DFT results

Formula	Theory	Remark	Result
TiAl(101)/LaScO3(001) (orthorhombic perovskite type)	r²SCAN+rVV10	this method failed a lab check: a work of adhesion's change between two substrates	work of separation 1.75 J/m²; metal–substrate work of adhesion Wa (not exceeding 2σ_metal) 1.75 J/m²; equilibrium wetting angle θeq 98 deg
Fm-3m ScS(100)/Fddd RuAl2(101)	r²SCAN+rVV10	this method failed a lab check: work of separation	work of separation 1.44 J/m²
interface between Zr5Si3 and Ge(100)	r²SCAN	-	interfacial energy σ 0.19 J/m²
film of crystalline NbC on HfO2, with 2 interfacial O atoms per nm²	r²SCAN	a learned potential made the glass	separated-electrode WF 5.479 eV; unrelaxed W_sep 3.143 J/m²
ScSi on Si(111), with segregated N	r²SCAN with HSE06 band edges	this method failed its lab check	electron Schottky barrier 0.39 eV; hole Schottky barrier 0.72 eV
HfW2 on c-BN(001)	r²SCAN with HSE06 band edges	this method failed its lab check	electron Schottky barrier 3.51 eV; hole Schottky barrier 2.27 eV
P-4m2 Ga2AsP(100) [zincblende (110)] on F-43m GaAs(110)	r²SCAN+rVV10 with HSE06 band edges	not checked against measurements	valence band offset (Ga2AsP relative to GaAs) -0.22 eV; conduction band offset (Ga2AsP relative to GaAs) 0.23 eV
Pnma SrNbO3(101)/Cmcm AgCuS(010)	r²SCAN+rVV10	this method failed a lab check: work of separation	work of separation 1.32 J/m²
C2/m Ta2Te3(20-1)/P63/mmc TiSe(10-10)	r²SCAN+rVV10	-	work of separation 0.35 J/m²; shortest nearest-neighbour distance across the interface 3.14 Å; ΔΦ (Ta2Te3 relative to TiSe) 0.78 eV
crystalline Ir3Nb on amorphous ZrO2 with 4.5 O/nm² between them	r²SCAN	a learned potential made the glass	separated-electrode WF 5.473 eV; unrelaxed W_sep 3.364 J/m²
I-42d CuAlTe2(001)/I-42d ZnSnSb2(100) heterointerface	r²SCAN+rVV10 with dielectric-dependent hybrid r²SCAN band edges	not checked against measurements	valence band offset (CuAlTe2 relative to ZnSnSb2) -0.40 eV; conduction band offset (CuAlTe2 relative to ZnSnSb2) 1.52 eV
Na(110)/TiSi-terminated Ti5Si3(0001) (Mn5Si3 type)	r²SCAN+rVV10	-	work of separation 1.18 J/m²; metal–substrate work of adhesion Wa (not exceeding 2σ_metal) 0.53 J/m²; equilibrium wetting angle θeq 0 deg; interfacial spacing d 2.42 Å
P-4m2 Ga2AsP(100) [zincblende (110)]/F-43m BeTe(110)	r²SCAN+rVV10	-	work of separation 1.57 J/m²; smallest atom-to-atom distance between the two slabs 2.15 Å; interface dipole Δ 0.12 eV
1L-ZrSeS/1L-MoTeS	r²SCAN+rVV10	-	binding energy per unit area 15.47 meV/Å²; vdW gap width 3.299 Å; interface dipole Δ 0.001 eV
Pb(001) on NaTaO3(120) (orthorhombic perovskite structure)	r²SCAN+rVV10	-	interfacial spacing d 2.53 Å
R-3m RbLaO2(0001) contacted by R-3m PdCoO2(0001)	r²SCAN+rVV10 with HSE06 band edges	this method failed a lab check: a barrier's change between two metals on one substrate	electron Schottky barrier 4.09 eV; hole Schottky barrier 0.65 eV
largely disordered LaZr on amorphous Al2O3 with 4.5 O/nm² between them	r²SCAN with HSE06 band edges	a learned potential made the glass; doubtful	hole Schottky barrier 5.18 eV
Cu(111)/HfGeO4(001) (scheelite type)	r²SCAN+rVV10 with HSE06 band edges	-	electron Schottky barrier 1.66 eV
amorphous SiO2/largely crystalline HfO2 with a layer of In oxide at 3.6×10¹⁴ cations/cm²	r²SCAN with HSE06's opening	a learned potential made the glass; this method failed its lab check	calculated bandgap (slab calculation) 4.300 eV
R-3m RbErO2(0001) contacted by Pm-3m LuPd(110)	r²SCAN+rVV10 with HSE06 band edges	this method failed a lab check: a barrier's change between two metals on one substrate; 4f levels left out	electron Schottky barrier 4.42 eV; hole Schottky barrier 0.67 eV
Ta0.7In0.3O2.2 in contact with 4H-SiC	dielectric-dependent PBE0	a learned potential made the glass	calculated Eg,ins 5.412 eV
interface between Zr3In and ZnTe(110)	r²SCAN with HSE06 band edges	this method failed its lab check	electron Schottky barrier 1.11 eV; hole Schottky barrier 0.85 eV
amorphous B0.8Ga0.2O1.5 on GaN	r²SCAN with hybrid band edges	a learned potential made the glass; this method failed a lab check: barrier for electrons	conduction-edge offset (barrier for electrons) 3.573 eV
AgMg(110)/ZrO2(110) (polar orthorhombic hafnia structure)	r²SCAN+rVV10 with HSE06 band edges	-	electron Schottky barrier 1.21 eV
TiPt3 on Cd2SeTe(001)	r²SCAN with HSE06 band edges	this method failed its lab check	electron Schottky barrier 0.21 eV; hole Schottky barrier 0.89 eV
Al(001)/B-terminated MgB2(0001) (aluminium diboride type)	r²SCAN+rVV10	-	work of separation 3.99 J/m²; metal–substrate work of adhesion Wa (not exceeding 2σ_metal) 2.39 J/m²; equilibrium wetting angle θeq 0 deg; interfacial spacing d 1.63 Å
P42/mnm FeF2(001) on P213 FeSi(100)	r²SCAN+rVV10 with HSE06 band edges	-	valence band offset (FeF2 relative to FeSi) -0.90 eV; conduction band offset (FeF2 relative to FeSi) 1.35 eV
DyLaO3 in contact with GaN	dielectric-dependent PBE0	a learned potential made the glass; 4f levels left out	calculated Eg,ins 5.280 eV
Ta0.6Ti0.4O2.3 in contact with 1L MoTe2	r²SCAN	a learned potential made the glass; this method failed its lab check	volumetric mass density of the gate dielectric 5.520 g/cm^3; optical permittivity of the dielectric 4.055
I41/amd ScVO4(101)/P-4m2 AlGaAs2(112) [zincblende (110)] heterointerface	r²SCAN+rVV10 with HSE06 band edges	-	valence band offset (ScVO4 relative to AlGaAs2) -3.21 eV; conduction band offset (ScVO4 relative to AlGaAs2) -0.82 eV
P-6m2 TaN(10-10)/Pm-3m SrTiO3(100)	r²SCAN+rVV10	-	shortest nearest-neighbour distance across the interface 1.90 Å; interface dipole Δ 1.44 eV
Fd-3m YNi2(110)/I-42m Cu2ZnGeSe4(101)	r²SCAN+rVV10	-	shortest nearest-neighbour distance across the interface 2.29 Å; interface dipole Δ -0.88 eV